- Mg$_6$Ni$_2$Ga (Immm, orthorhombic): r²SCAN reflectance at 450 nm 69 %, reflectance at 550 nm 68 %, reflectance at 633 nm 67 %, reflectance at 650 nm 67 %
- Sm$_3$Tl$_5$ (Cmcm, orthorhombic): r²SCAN reflectance at 450 nm 55 %, reflectance at 550 nm 56 %, reflectance at 633 nm 58 %, reflectance at 650 nm 59 %
- Li$_4$Ag$_4$Au (I4/mmm, tetragonal): r²SCAN reflectance at 450 nm 79 %, reflectance at 550 nm 84 %, reflectance at 633 nm 86 %, reflectance at 650 nm 86 %
- LaSc$_4$Ag$_5$ (P4/mmm, tetragonal): r²SCAN reflectance at 450 nm 43 %, reflectance at 550 nm 40 %, reflectance at 633 nm 46 %, reflectance at 650 nm 50 %
- Sc$_5$NS$_4$ (I4/mmm, tetragonal): r²SCAN reflectance at 450 nm 9 %, reflectance at 550 nm 51 %, reflectance at 633 nm 66 %, reflectance at 650 nm 68 %
- LaY$_2$Pt$_2$ (P4/mbm, tetragonal): r²SCAN reflectance at 450 nm 47 %, reflectance at 550 nm 54 %, reflectance at 633 nm 61 %, reflectance at 650 nm 61 %
- CrMnFe$_2$ (Immm, orthorhombic): r²SCAN reflectance at 450 nm 52 %, reflectance at 550 nm 58 %, reflectance at 633 nm 59 %, reflectance at 650 nm 60 %
- Sr$_2$Pd$_3$Ga$_4$Al (P$\bar{4}$m2, tetragonal): r²SCAN reflectance at 450 nm 57 %, reflectance at 550 nm 58 %, reflectance at 633 nm 69 %, reflectance at 650 nm 71 %